Computed values

PBEsol on HSE06 geometries predicts that the Sn–F complex (Sn_Si–F_i) in Si-I (charge 0, spin 1/2, about Cs symmetry, nucleus: Si with 3 Si at 2.33 to 2.34 Å and 1 Sn at 2.51 Å, 2.51 Å from the atom with the most spin, mean of 2 alike) (remark: this charge is never the stable one; probably depends on the cell's size) has a net spin on the atom (in its Voronoi cell) of 0.033 electrons.